Calculated properties

When Ta5C6 (P63/mcm, hexagonal) is calculated with PET-OMAD-S (machine-learned potential), the atomic volume is 12 A^3/atom.